Simulation summary

ZrNbTi2N4 (space group Pmm2) by DFT-PBEsol → softest optical mode frequency at q = 0 (negative if unstable) 187.2 1/cm, total EPC strength λ 0.446, mean free path le of conduction electrons at 300 K 5.305 nm
AlLa4Mg (space group P4/mmm) by DFT-PBEsol → softest optical mode frequency at q = 0 (negative if unstable) 36.56 1/cm
In2Pt3Sr (space group P6/mmm) by rev-vdW-DF2 → softest optical mode frequency at q = 0 (negative if unstable) -54.73 1/cm
stannite Cu2ZnGeSe4 (space group I-42m), +3.6% shear strain between [001] and [100] by DFT-r2SCAN → softest optical mode frequency at q = 0 (negative if unstable) 62.20 1/cm
Br4GeK2 (space group C2/m), (001)-plane biaxial strain: -1% by DFT-PBEsol → softest optical mode frequency at q = 0 (negative if unstable) 26.20 1/cm, one-third of the trace of the high-frequency dielectric tensor 4.146, orientationally averaged refractive index in the long-wavelength limit 2.036
ordered CaSn0.5Ge0.5Te2 (space group P2/m) by B3LYP → softest optical mode frequency at q = 0 (negative if unstable) -60.94 1/cm
Pb3S2Se2Sn (space group Cmmm) by PET-MAD-S 1.6 (machine-learned potential) → softest optical mode frequency at q = 0 (negative if unstable) -99.82 1/cm
ordered Ga0.5Al1.5NAs (space group Cmm2) by DFT-PBEsol → softest optical mode frequency at q = 0 (negative if unstable) 101.4 1/cm
InNi2Sn (space group P63/mmc) by DFT-PBEsol → softest optical mode frequency at q = 0 (negative if unstable) 70.10 1/cm, e-ph resistivity at 300 K (I ∥ ab) 6.322 uOhm cm, phonon-limited resistivity along the c axis at 300 K 14.38 uOhm cm, total EPC strength λ 0.168, mean free path le of conduction electrons at 300 K 16.89 nm
IrNbZn (space group Cmcm) by DFT-r2SCAN → softest optical mode frequency at q = 0 (negative if unstable) 82.34 1/cm
In4P2AsSb (space group P3m1), -2% biaxial strain in the (0001) plane by DFT-PBEsol → softest optical mode frequency at q = 0 (negative if unstable) 27.46 1/cm
Cl6IrK2Li (space group I4/m), lattice parameters set to Rb2LiIrCl6 values by DFT-r2SCAN → softest optical mode frequency at q = 0 (negative if unstable) -26.21 1/cm